Relaxed structures from a DFT study of a Ga vacancy near the interface of Al2SiO5 on GaN(0001)

They can include metastable forms and reference structures, such as a clean host or a free molecule. Learned potentials proposed many of the starting structures, and made any amorphous part.

A periodic cell (Al60Ga149H8N150O152Si30, charge -2, net moment 1 μB), relaxed in HSE06:
549
Lattice="11.037 11.47 0 -11.92 11.47 0 0.5053 -0.5656 23.5528" pbc="T T T"
N -4.246 8.61 0.049
N -10.488 10.143 0.047
N -8.337 12.399 0.027
N 3.144 12.4 0.042
N 0.46 1.667 0.056
N 2.689 3.967 0.078
N -3.413 5.555 0.088
N -1.199 7.85 0.073
N 7.237 8.607 0.058
N 0.995 10.139 0.053
N -2.098 10.877 0.08
N 9.376 10.875 0.084
N 0.028 13.141 0.074
N 2.253 15.441 0.103
N -3.845 17.028 0.084
N -1.638 19.324 0.074
Ga 3.632 7.539 0.529
Ga -3.461 12.203 0.497
Ga 8.012 12.195 0.51
Ga -6.54 12.968 0.499
Ga 4.941 12.965 0.507
Ga -4.349 15.207 0.549
Ga 3.193 19.012 0.545
Ga -0.8 3.01 0.64
Ga 1.408 5.298 0.614
Ga -1.608 6.006 0.61
Ga -4.787 6.832 0.632
Ga -5.634 9.837 0.565
Ga 5.844 9.834 0.565
Ga -8.663 10.561 0.595
Ga 2.818 10.558 0.597
Ga 7.126 15.205 0.557
Ga -7.419 15.987 0.576
Ga 4.066 15.991 0.596
Ga 0.979 16.776 0.648
Ga -2.047 17.483 0.624
Ga -5.23 18.296 0.629
Ga 0.583 8.333 0.657
Ga -2.547 9.087 0.725
Ga -11.815 11.387 0.721
Ga -0.333 11.384 0.725
Ga -9.683 13.668 0.683
Ga 1.802 13.667 0.703
Ga -1.234 14.48 0.657
Ga 0.144 19.81 0.669
Ga -2.985 20.557 0.734
N -3.883 3.741 2.521
N -7.864 7.566 2.538
N 3.614 7.566 2.522
N -5.635 9.884 2.526
N 5.846 9.885 2.527
N -3.45 12.163 2.473
N 8.028 12.16 2.487
N -6.525 12.918 2.47
N 4.956 12.918 2.484
N -4.321 15.214 2.51
N -7.412 15.971 2.54
N -0.793 2.982 2.583
N 1.422 5.298 2.563
N -1.656 6.041 2.565
N -4.759 6.814 2.585
N 0.558 8.337 2.585
N -2.536 9.105 2.638
N -8.723 10.62 2.552
N 2.757 10.622 2.556
N -11.826 11.382 2.634
N -0.347 11.384 2.638
N -9.632 13.665 2.601
N 1.851 13.667 2.623
N -1.229 14.456 2.596
N 4.069 15.972 2.562
N 0.987 16.771 2.594
N -2.091 17.516 2.573
N -5.199 18.284 2.579
N 0.121 19.808 2.597
N -2.972 20.574 2.645
Ga 0.526 1.707 3.249
Ga -2.567 2.471 3.18
Ga 2.746 4.001 3.185
Ga -0.337 4.769 3.208
Ga -3.435 5.529 3.183
Ga -6.534 6.294 3.181
Ga 4.942 6.29 3.166
Ga 1.881 7.062 3.22
Ga -1.208 7.818 3.229
Ga -4.327 8.598 3.208
Ga 7.155 8.597 3.207
Ga -7.4 9.347 3.184
Ga 4.079 9.341 3.174
Ga -10.474 10.123 3.244
Ga 1.002 10.117 3.237
Ga -2.133 10.904 3.226
Ga 9.352 10.902 3.235
Ga -5.206 11.661 3.167
Ga 6.273 11.658 3.178
Ga -8.278 12.399 3.191
Ga 3.203 12.397 3.203
Ga -3.011 13.94 3.174
Ga -6.089 14.702 3.157
Ga 5.392 14.7 3.172
Ga 2.309 15.471 3.207
Ga -0.778 16.242 3.224
Ga -3.874 16.999 3.177
Ga 1.444 18.539 3.245
Ga -1.645 19.291 3.242
Ga 0.085 13.175 3.256
N -2.552 2.466 5.133
N 2.741 3.992 5.13
N -0.335 4.76 5.145
N -3.434 5.525 5.136
N -6.533 6.293 5.135
N 4.948 6.295 5.117
N -7.406 9.355 5.143
N 4.075 9.356 5.131
N -5.196 11.652 5.119
N 6.281 11.654 5.135
N -8.289 12.401 5.135
N -2.992 13.932 5.12
N -6.083 14.701 5.102
N 5.393 14.701 5.127
N -3.864 17.002 5.122
N 0.537 1.699 5.185
N 1.866 7.066 5.154
N -1.215 7.831 5.17
N -4.327 8.597 5.153
N 7.161 8.601 5.152
N -10.488 10.127 5.186
N 0.988 10.125 5.179
N -2.119 10.898 5.165
N 9.368 10.894 5.175
N 3.192 12.405 5.156
N 0.098 13.17 5.195
N 2.304 15.462 5.161
N -0.774 16.232 5.164
N 1.43 18.537 5.186
N -1.648 19.304 5.183
Ga 0.1 -0.08 5.839
Ga 2.315 2.214 5.807
Ga -0.783 2.983 5.795
Ga -3.877 3.738 5.771
Ga 4.508 4.505 5.763
Ga 1.435 5.274 5.789
Ga -1.659 6.033 5.772
Ga -4.769 6.803 5.77
Ga 6.714 6.801 5.753
Ga -7.832 7.575 5.805
Ga 3.636 7.569 5.779
Ga 0.556 8.339 5.819
Ga -2.559 9.106 5.788
Ga 8.927 9.103 5.803
Ga -5.649 9.876 5.797
Ga 5.83 9.865 5.792
Ga -8.719 10.629 5.827
Ga 2.757 10.619 5.814
Ga -0.352 11.384 5.826
Ga -3.444 12.166 5.803
Ga 8.045 12.164 5.802
Ga -6.528 12.925 5.77
Ga 4.953 12.925 5.785
Ga 1.87 13.68 5.816
Ga -1.237 14.449 5.795
Ga -4.318 15.211 5.753
Ga 4.072 15.983 5.778
Ga 0.991 16.745 5.802
Ga -2.103 17.51 5.783
Ga 0.117 19.82 5.836
N 2.31 2.199 7.746
N -0.774 2.984 7.737
N -3.877 3.731 7.72
N 4.505 4.507 7.693
N 1.433 5.291 7.712
N -1.653 6.031 7.703
N -4.775 6.798 7.715
N 6.719 6.801 7.692
N -7.829 7.567 7.747
N 3.631 7.57 7.712
N -2.56 9.105 7.73
N -5.653 9.873 7.743
N 5.827 9.866 7.742
N -3.434 12.166 7.747
N 8.056 12.16 7.748
N -6.542 12.919 7.69
N 4.943 12.929 7.73
N -1.223 14.449 7.739
N -4.294 15.217 7.676
N 4.065 15.98 7.728
N 0.998 16.747 7.745
N -2.082 17.514 7.721
N 0.092 -0.089 7.796
N 0.56 8.361 7.764
N 8.933 9.097 7.752
N -8.728 10.617 7.785
N 2.75 10.617 7.77
N -0.362 11.382 7.781
N 1.865 13.673 7.781
N 0.13 19.834 7.785
Ga -3.426 5.534 8.308
Ga 4.941 6.264 8.326
Ga -1.223 7.823 8.329
Ga -3.87 16.996 8.306
Ga 0.547 1.712 8.41
Ga -2.529 2.479 8.378
Ga 2.756 4.008 8.434
Ga -0.307 4.769 8.372
Ga -6.531 6.283 8.404
Ga 1.883 7.053 8.389
Ga -4.328 8.585 8.363
Ga 7.155 8.572 8.365
Ga -7.405 9.338 8.437
Ga 4.065 9.318 8.422
Ga 0.984 10.143 8.444
Ga -2.141 10.875 8.424
Ga 9.358 10.872 8.429
Ga -5.221 11.682 8.374
Ga 6.278 11.66 8.351
Ga -8.275 12.412 8.411
Ga 3.199 12.387 8.409
Ga 0.076 13.167 8.395
Ga -2.999 13.956 8.392
Ga -6.083 14.713 8.366
Ga 5.385 14.715 8.366
Ga 2.313 15.474 8.392
Ga -0.768 16.229 8.358
Ga 1.452 18.533 8.391
Ga -1.642 19.296 8.367
Ga -10.481 10.15 8.48
N -3.424 5.542 10.231
N 4.991 6.536 10.229
N -1.219 7.814 10.243
N -5.965 14.651 10.198
N -3.827 17.013 10.232
N -2.524 2.494 10.335
N 2.595 3.983 10.284
N -0.34 4.785 10.313
N 1.862 7.072 10.328
N -4.34 8.558 10.296
N 7.156 8.57 10.306
N -5.226 11.672 10.296
N 6.272 11.687 10.275
N -2.935 13.956 10.345
N 5.373 14.726 10.312
N -0.74 16.223 10.309
N 1.461 18.524 10.322
N -1.6 19.28 10.304
N 0.495 1.679 10.36
N -7.406 9.3 10.39
N 4.061 9.302 10.371
N 0.972 10.184 10.431
N -2.173 10.861 10.4
N 9.312 10.855 10.406
N -8.278 12.399 10.368
N 3.199 12.38 10.378
N 0.074 13.158 10.357
N 2.303 15.47 10.358
N 4.494 17.724 10.362
N -10.492 10.174 10.493
Ga -3.875 3.788 10.85
Ga -1.662 6.05 10.842
Ga 2.316 2.266 10.89
Ga -4.763 6.776 10.892
Ga 6.755 6.756 10.905
Ga 0.525 8.337 10.876
Ga -5.63 9.887 10.914
Ga 5.839 9.868 10.897
Ga 4.962 12.927 10.936
Ga -6.525 13.04 10.92
Ga 1.849 13.669 10.881
Ga -4.36 15.251 10.851
Ga -2.082 17.502 10.851
Ga 0.153 19.801 10.94
Ga 0.013 -0.048 11.047
Ga -0.75 3.023 10.966
Ga 1.473 5.275 10.963
Ga -2.575 9.018 10.993
Ga 8.921 9.019 10.998
Ga -0.437 11.399 11.037
Ga -3.499 12.194 10.955
Ga 8.006 12.19 10.951
Ga -1.212 14.47 10.975
Ga 4.06 15.971 11.042
Ga 0.998 16.77 10.95
Ga -7.835 7.53 11.11
Ga 3.582 7.514 11.131
Ga -8.644 10.634 11.109
Ga 2.791 10.58 11.091
H -2.409 8.669 12.484
H -2.887 20.113 12.483
O -5.323 10.184 12.645
O 5.94 10.312 12.622
O 2.221 2.019 12.741
O -3.924 3.821 12.7
O -1.701 5.677 12.688
O -4.636 6.398 12.681
O 0.474 8.39 12.673
O 1.785 13.557 12.743
O -4.296 15.275 12.713
O -2.115 17.136 12.701
O -5.048 17.875 12.686
O -3.579 12.514 12.848
O 7.876 12.554 12.821
O -6.455 13.275 12.812
O 4.993 13.275 12.801
O 0.534 19.648 12.754
O -0.414 0.389 12.904
O -0.362 3.185 12.884
O 1.2 5.486 12.888
O 3.518 7.173 12.909
O 3.183 10.397 12.879
O -8.13 10.464 12.876
O -0.825 11.836 12.91
O -0.803 14.628 12.891
O 3.706 15.62 12.912
O 0.752 16.925 12.855
O 3.132 18.544 12.89
O 4.017 4.081 13.157
Al -4.817 13.719 13.411
Al 6.651 13.728 13.411
Al 0.618 1.788 13.508
Al -0.338 4.868 13.481
Al -3.281 5.404 13.503
Al 0.174 13.244 13.518
Al -0.768 16.304 13.479
Al -3.719 16.87 13.494
Al 3.403 13.67 13.607
Al -8.055 13.776 13.603
Al 1.709 18.137 13.773
Al 2.356 6.406 13.894
Al -2.408 11.647 13.887
Al 9.05 11.675 13.869
O 8.13 10.106 13.979
Si -4.913 10 14.146
O -3.198 10.009 14.088
Si 6.445 10.064 14.091
Si 0.569 8.693 14.202
Si 0.13 20.305 14.175
Al -5.124 7.007 14.29
Al 6.39 7.022 14.295
O -10.098 10.196 14.441
Si 2.795 10.747 14.384
Si -8.577 10.834 14.361
Si 3.817 16.214 14.439
O 1.266 10.122 14.512
O -1.407 20.389 14.456
Si 4.39 4.631 14.601
O -3.36 6.975 14.635
O 5.98 8.63 14.641
O 2.96 12.319 14.629
O -3.752 18.512 14.615
O -5.471 8.607 14.722
O -8.453 12.395 14.654
Al 8.848 8.652 14.814
O 5.101 17.04 14.841
O -2.692 4.451 14.868
O 5.634 5.576 14.885
O -0.832 8.332 14.949
O -3.168 15.962 14.904
O 1.399 7.484 14.976
Al -2.58 8.511 14.961
O -4.744 13.829 15.099
O 6.634 13.882 15.082
O 3.616 14.698 15.128
O 2.503 16.977 15.101
O 0.72 19.014 15.069
O 0.765 1.731 15.188
O -5.335 11.13 15.189
O 6.028 11.175 15.155
O 0.348 13.198 15.196
O -0.312 5.325 15.259
O 3.06 5.404 15.254
O -7.63 14.626 15.339
O -0.721 16.734 15.258
O 9.226 12.268 15.444
O -2.15 12.201 15.471
O -7.883 10.302 15.823
O 3.531 10.271 15.842
Si -1.722 4.811 16.037
Si -2.14 16.249 16.029
Al 0.09 6.912 16.292
O 8.625 9.267 16.383
Al -0.337 18.254 16.418
O -2.845 9.188 16.49
Al 1.142 0.953 16.614
Al -6.25 11.026 16.649
Al 5.16 11.095 16.633
Al 0.635 12.301 16.578
Si -5.191 13.883 16.588
Si 6.229 13.914 16.583
O 4.863 12.995 16.841
Al -8.103 13.8 16.848
Al 3.188 13.886 16.757
O -1.396 3.439 16.907
O 0.768 10.595 16.932
O -10.672 10.673 16.885
O -6.491 12.894 16.923
O -1.792 14.855 16.85
Al 2.724 4.984 17.04
O -1.865 6.152 16.96
Al 9.051 12.842 17.001
Al -2.377 12.877 16.985
O 1.335 14.998 16.979
Al 2.336 16.535 16.963
O -2.202 17.594 16.97
O 1.681 3.516 17.064
O -5.351 15.325 17.238
O 6.156 15.36 17.239
O 2.257 12.465 17.308
O -0.746 19.684 17.334
O 1.437 6.216 17.351
Al 2.665 10.645 17.398
Al -8.795 10.65 17.363
O -9.155 12.475 17.351
O 1.014 17.672 17.419
O -0.245 8.127 17.541
O 7.338 13.096 17.538
O -4.057 13.118 17.557
Al -0.197 14.731 17.705
O 3.565 15.371 17.745
O 3.436 18.091 17.712
Al 0.163 3.294 17.785
O 3.874 6.594 17.766
O -4.793 6.785 17.771
O 6.7 6.768 17.77
Si 8.154 9.71 17.802
O -4.926 10.114 17.803
O 6.542 10.134 17.755
O -0.188 1.426 17.899
O 3.973 3.829 17.869
Si -3.316 9.688 17.892
O -0.613 12.877 17.884
Si -0.036 20.949 17.928
Si 0.425 9.443 18.043
Al -3.067 6.736 18.244
O -9.454 9.07 18.16
O 2.061 9.085 18.233
O -7.252 10.755 18.203
O 4.228 10.811 18.205
O 8.93 11.199 18.216
Al -3.491 18.208 18.225
O -2.539 11.167 18.275
Al 2.354 7.316 18.426
Al 1.955 18.814 18.451
Si -6.18 6.896 18.554
Si 5.308 6.893 18.559
Al -6.362 15.544 18.633
Al 5.111 15.554 18.607
O 8.463 8.45 18.784
O -3.055 8.43 18.887
Al -6.037 10.05 19.235
Al 5.458 10.065 19.211
Al 10.307 11.635 19.239
O -0.596 15.583 19.162
O -0.67 21.686 19.182
O -0.19 4.116 19.278
O -2.685 5.323 19.308
O -6.53 8.296 19.316
O 4.996 8.311 19.306
O -0.197 10.239 19.265
Al -1.165 11.637 19.268
O -3.077 16.789 19.275
Al -4.355 13.199 19.407
Al 7.083 13.199 19.393
O -2.341 2.558 19.489
O -2.738 14.029 19.503
O 5.393 5.578 19.584
O 4.912 17.047 19.571
Si -1.767 4.107 19.721
O -5.695 14.286 19.665
O 5.74 14.283 19.653
Si -2.141 15.577 19.678
O 2.051 6.961 20.047
O 6.661 11.543 19.968
O -4.83 11.558 19.986
O 1.627 18.44 20.057
O -0.804 0.906 20.899
O -1.223 12.387 20.917
O -6.127 10.023 21.091
O 5.343 10.034 21.082
O 1.413 2.569 21.303
O -1.414 3.824 21.344
O 2.31 4.732 21.303
O -2.091 7.312 21.322
O -10.185 11.1 21.309
O 1.321 11.107 21.337
O 0.979 14.046 21.331
O -1.777 15.311 21.306
O 1.882 16.203 21.326
O -2.526 18.779 21.314
O -5.131 7.487 21.362
O 6.355 7.49 21.368
O -8.557 9.048 21.375
O 2.921 9.034 21.376
O 8.028 9.844 21.352
O -3.446 9.856 21.359
O -4.246 13.444 21.365
O 7.196 13.429 21.359
O -7.308 14.119 21.413
O 4.156 14.079 21.431
Al -2.065 2.136 21.545
Al 0.439 4.237 21.539
Al -5.824 5.872 21.528
Al 5.667 5.87 21.52
O 0.273 6.032 21.479
Si 2.411 6.361 21.488
O 4.046 6.679 21.5
Al -6.876 8.434 21.532
Al 4.608 8.436 21.518
O 0.232 8.656 21.473
Si -4.726 10.806 21.49
Si 6.75 10.799 21.484
Al -2.473 13.633 21.538
Si -5.67 14.41 21.522
Si 5.785 14.399 21.529
O 6.235 15.942 21.512
O -5.209 15.952 21.519
O -0.135 17.514 21.494
Si 1.961 17.834 21.507
O 3.597 18.151 21.52
O -0.214 20.128 21.463
Al 0.03 15.713 21.607
Al -3.556 8.138 21.699
Al 7.928 8.133 21.718
Al 0.822 0.997 21.756
Al 3.042 3.217 21.786
Si -9.963 9.598 21.828
Si 1.522 9.594 21.834
Al 0.397 12.467 21.775
Al 2.606 14.684 21.815
Si -0.606 7.323 21.872
Si -1.043 18.797 21.876
H -2.945 4.997 22.623
H -1.587 10.231 22.616
H 9.882 10.231 22.621
H -7.881 11.831 22.562
H 3.596 11.839 22.576
H -3.38 16.475 22.619
N -4.744 11.133 23.258
N 6.733 11.128 23.257
N -2.024 1.927 23.438
N 2.309 6.527 23.362
N -2.448 13.413 23.433
N -5.607 14.163 23.419
N 5.866 14.163 23.43
N 1.87 18 23.384
N 0.205 4.172 23.5
N -6.01 5.719 23.543
N 5.47 5.718 23.531
N -6.852 8.743 23.499
N 4.628 8.743 23.493
N -0.225 15.65 23.534
